formula	symmetry	case	theory	remark	result
NbB2	P6/mmm	Ni migration by the interstitial mechanism	HSE06 on r2SCAN geometries	not checked against measurements; a hybrid on so coarse a k-mesh is unreliable in a metal	migration barrier (within the (001) plane) 2.49 eV
amorphous InGaO_x (In/Ga = 1/5)	-	O atom (bonded to 3 Ga; 2.82 Å from the defect) at an O vacancy holding one H (charge -1; as H on metal; the missing O was bonded to 3 Ga; nearest metals Ga at 1.8 Å, Ga at 1.8 Å, Ga at 2.6 Å, Ga at 3.4 Å and Ga at 3.5 Å)	r²SCAN	such values missed their lab check; a learned potential made the glass; metals trap two of the electrons, and in HSE06 such forms are almost never as stable as charge +1; includes a lasting rearrangement of the glass	quadrupole coupling C_Q of ¹⁷O 5.55 MHz; field-gradient asymmetry η 0.35
SiO2(101) surface (α-cristobalite) bearing 4.9 OH/nm² as single silanols	-	reaction O-WCl4* + AlEt3 → O-WEtCl3* + AlEt2Cl (ligand swap with a co-reactant; following O-H* + WCl5 → O-WCl4* + HCl; the grafted W is bonded to one O and one OH of the surface), in-plane supercell area 1.63 nm²	r2SCAN+rVV10	-	length of the new W-C bond in the product 2.10 Å
Si(110) surface with each topmost Si atom bonded to one H atom	-	etch step (*Si)(*SiH)2Si(CH3) + HCl(g) → (*Si)(*SiH)SiCl(CH3) + *SiH2 (HCl breaking the Si-Si chain bond), A_cell = 1.25 nm²	rev-vdW-DF2//r2SCAN+rVV10	not checked against measurements	adsorption energy before reaction (negative if bound) -0.18 eV; reaction energy (from the separated reactants to the product) 1.18 eV; reaction energy (from the separated reactants to the product, at the best site found) 0.81 eV
non-crystalline In–Ga–Zn oxide with [In]:[Ga]:[Zn] = 2:3:1	-	O atom (neighbours Ga at 1.84 Å (which has 4 O), Ga at 1.84 Å (5 O), In at 2.21 Å (6 O)), undefected host, quenched structure no. 2, broadening width 1 eV, energies corrected to reproduce the experimental peak in ZnO	r2SCAN with a full core hole	not checked against measurements; a learned potential made the glass	peak cross-section of the O K-edge absorption (1st of 3 peaks) 1.27 Mb; peak cross-section of the O K-edge absorption (2nd of 3 peaks) 0.81 Mb; peak cross-section of the O K-edge absorption (3rd of 3 peaks) 0.78 Mb
an extra F atom in amorphous Ta4N	-	in one cell, at the highest saddle of the easiest endless path, with nearby atoms Ta 2.15, Ta 2.17, Ta 2.23, Ta 2.30 Å away, without zero-point energy	RPBE on rescaled r2SCAN geometries	not checked against measurements; a most stable site has a host atom moved to another place, and a lower one may have been missed; for H in metallic glasses such barriers are mostly above the measured ones; a learned potential made the glass	activation energy of diffusion 1.71 eV
amorphous In-Ga oxide (In:Ga = 3:1)	-	In atom (bonded to 6 O at 2.16 to 2.28 Å), defect-free, quenched sample 5	r²SCAN	such values missed their lab check, which had only other elements; a learned potential made the glass	quadrupole coupling C_Q of ¹¹⁵In 93 MHz; field-gradient asymmetry η 0.83
second transition state in the aqueous cleavage of the W-N bond of WO2(OH)-NHWO2OH (a cluster model of the oxidised surface of a nitride of W) by HO2⁻ (keeping its O-O bond)	-	3 further explicit waters, etchant at 1 mol/L, a path on which the metal first binds the new group; at this point: H transfer	B3LYP-D4/C-PCM	-	W-N distance (bond to the leaving group) 2.421 Å; magnitude of the imaginary frequency 420 cm-1
first-order saddle point on the gas-phase ligand-exchange pathway from PtH(CH3)(CO)2 + SiH4 to PtH2(CO)2 + SiH3CH3	-	spin multiplicity 1, reaction step 1/2	ωB97X-D3(BJ)	-	Si-C distance (bond that the reaction forms) 3.14 Å; Si-C Mayer bond order (bond that the reaction forms) 0.02
the gas-phase dissociative ionization e⁻ + NbCl4(NEtMe) → NbCl4 + NEtMe⁺ (rearranged) + 2 e⁻	-	-	B2GP-PLYP-D3(BJ)//ωB97X-D3(BJ)	not checked against measurements	thermochemical threshold energy at 0 K 7.94 eV
amorphous GaZnO_x (Ga/Zn = 1/1)	-	Zn atom (bonded to 5 O at 1.96 to 2.21 Å), sample 8, generated by quenching, no defect introduced	r²SCAN	such values missed their lab check; a learned potential made the glass	quadrupole coupling C_Q of ⁶⁷Zn -23.8 MHz; field-gradient asymmetry η 0.67
Al7BN8	Cm	Bi on Al's site, an ordered alloy, on the 4b site with 4 N neighbours at a mean 1.88 Å, in the growth that favours it most, with chemical potentials relative to the elements of 0 eV for Bi and -2.23 eV for Al	r2SCAN with HSE06 band edges	the host itself is unstable; the chemical potentials are unsure; an unsure finite-size correction; not checked against measurements	formation energy with Fermi level at valence band top (charge -4) 25.34 eV
amorphous In-Ga-Zn oxide (In:Ga:Zn = 3:2:1)	-	O atom (neighbours In at 2.04 Å (which has 5 O), In at 2.07 Å (5 O), In at 2.28 Å (7 O); 3.88 Å from the defect) at an O vacancy with one H 2.9 Å away (charge -1; as H on metal; the missing O was bonded to 1 In, 1 Ga and 2 Zn; the metals nearest to the vacant site are Ga at 1.7 Å, In at 1.9 Å, Zn at 2.2 Å, Zn at 2.3 Å and In at 3.6 Å)	LAK ΔSCF on r2SCAN geometries	not checked against measurements; a learned potential made the glass; it may ionize in a larger cell; metals trap two of the electrons, and in HSE06 such forms are almost never as stable as charge +1; without the cell's charged background, about 0.2 eV higher per unit of positive charge	core-level O 1s binding-energy shift (relative to its element's mean in the defect-free film) -0.83 eV
H/Ge(100)-(2×1) with H-Ge-Ge-H dimers	-	etch step (*Ge)2(*GeH)Ge• + F2(g) → (*Ge)2(*GeH)GeF + F(g) (the dangling bond taking F from F2), A_cell = 1.28 nm²	r2SCAN+rVV10	its k-points omit Γ, so the gap may be too wide	highest occupied level of the slab (before the step, relative to vacuum) -4.93 eV; lowest unoccupied level of the slab (before the step, relative to vacuum) -4.18 eV
Ru(Me-amd)2(CO)2 adsorbed on Ru(0001) precovered with 5.7 CO per nm²	-	1.59 nm² cell, Me-amd: N,N'-dimethylacetamidinate	RPBE//rev-vdW-DF2	the same calculation in rev-vdW-DF2 missed its lab check on clean surfaces	adsorption energy (negative if bound) 1.27 eV; change in adsorption energy from the clean surface (positive if weaker) 2.05 eV
the reaction SiCl4* → SiCl3* + Cl* on Si-terminated TaSi2(10-12) precovered with 7.9 Cl per nm²	-	1.53 nm² cell	rev-vdW-DF2	the layer has a lower arrangement that the search missed; the barrier may be too high, as the path starts above the reactants' lowest state; the surface itself rearranges; counts from the reactant's rearranged layer; the top may be too high, as its layer is in a higher form than the reactant's; may include a further rebuilding of the surface; DFT didn't follow the whole path	Si-Cl distance in the transition state (breaking bond) 2.24 Å; magnitude of the transition state's imaginary frequency (rigid slab) 74 cm-1; net Bader charge on the adsorbate in the transition state -0.25 e; zero-point correction to the forward barrier -0.02 eV
aqueous-phase reaction of OH⁻ with SiH(SiH3)2-SiH3 (Si cluster model) that breaks the Si-Si bond	-	no further explicit waters, etchant at 1 mol/L, associative path	ωB97M-V/SMD//B3LYP-D4	this method missed its lab check; with so few waters the barrier may be far off	gas-phase electronic part of the Gibbs energy barrier at 25 °C -128.5 kJ/mol; continuum solvation part of the Gibbs energy barrier at 25 °C 123.6 kJ/mol; zero-point part of the Gibbs energy barrier at 25 °C 5.9 kJ/mol; thermal enthalpy part of the Gibbs energy barrier at 25 °C -1.1 kJ/mol; entropic (-TΔS) part of the Gibbs energy barrier at 25 °C 30.4 kJ/mol
hydroxyl-terminated α-Al2O3(1-102) (4.1 terminal + 4.1 bridging OH per nm²)	-	ordered monolayer of the silanetriol C10H7F17O3Si (O-H* + R-Si(OH)3 → O-Si(OH)2R* + H2O, R = 1H,1H,2H,2H-perfluorodecyl), surface density 2.74 molecules per nm², 2 in each cell	r2SCAN+rVV10 on rev-vdW-DF2 geometries	this kind of calculation missed its lab check; such changes were mostly too negative; the silanes aren't cross-linked	change in work function on coating (the step in the vacuum level, with no band bending) 0.95 eV
interstitial H near the interface of pseudomorphic Ge on Si(001)	-	4.1 Å into Si, measured from interface 1, 2 Si bonds (q = +1), 1 Si bonds (q = -1)	TASK	one site in one model; one charge is only metastable; its depth differs with its charge; the same calculation in HSE06 missed its lab check	transition level above valence band of Ge (+1/0) -0.16 eV; transition level above valence band of Ge (+1/-1) -0.25 eV
NbSi2	P6222	Au interstitial defect (Au_i)	r²SCAN	-	Bader charge of Au -2.46 e; magnetic moment of Au 0 μB; relaxation volume 27.4 Å³; shortest Au-Si distance 2.27 Å; shortest Au-Nb distance 2.75 Å
gas-phase conversion of PtF6 to Pt(CH3S)F5 via protonolysis by CH3SH with release of HF	-	-	r2SCAN-D4//ωB97X-D3(BJ)	the same calculation in ωB97M-V missed its lab check on activation energies; one step's saddle wasn't found in DFT; strong spin-orbit coupling is left out	transition-state enthalpy at 298 K (relative to the separated reactants, triplet path, step 2 of 2) -124.4 kJ/mol
the gas-phase dissociative electron attachment e⁻ + MgCpPh → MgPh + Cp⁻	-	-	B2GP-PLYP-D3(BJ)//ωB97X-D3(BJ)	not checked against measurements	thermochemical threshold energy at 0 K 1.78 eV
HCOOH(ads) → COOH(ads) + H(ads) on Ir(211) with 1.6 nm⁻² of preadsorbed hexafluoroacetylacetonate	-	1.82 nm² cell, hfac: hexafluoroacetylacetonate	rev-vdW-DF2	not checked against measurements	reaction energy (each species adsorbed separately) -0.79 eV
h-BN	-	B-C pair (B_N–C_N), at the measured lattice, charge 0, spin 1/2, about C1 symmetry, nucleus: N with 3 B at 1.47 to 1.48 Å, 2.76 Å from the atom with the most spin	DD-PBE0 on HSE06 geometries	-	isotropic ¹⁴N hyperfine coupling a 2.13 MHz; axial ¹⁴N hyperfine coupling b (A∥ = a + 2b) 1.11 MHz; net spin on the atom (in its Voronoi cell) 0.018 electrons